Computed values

Compound  Symmetry  System  Functional  Remark  Result
MoSi2  I4/mmm  free-standing 1.13 nm thick (110) film, 5 atomic layers, with 5.6 O atoms/nm² adsorbed in an ordered layer on the top face, 300 K, current along [1-10]  r2SCAN  not checked against measurements  ballistic conductance per width (Fermi level shifted by -0.2 eV) 2.83 G₀/nm; ballistic conductance per width (Fermi level shifted by -0.1 eV) 2.57 G₀/nm; ballistic conductance per width (Fermi level shifted by +0.1 eV) 5.68 G₀/nm; ballistic conductance per width (Fermi level shifted by +0.2 eV) 5.72 G₀/nm
Ir  Fm-3m, no. 225  Li replacing Ir at the peak of the γ-surface path for a 1/6[11-2] displacement on (111)  r2SCAN  -  Bader charge of Li (on the site nearest the fault plane) 0.85 e; distance from Li to its nearest atom (on the site nearest the fault plane) 2.666 Å; Bader charge of Li (far from the fault) 0.85 e; distance from Li to its nearest atom (far from the fault) 2.696 Å; relaxation volume (far from the fault) -2.6 Å³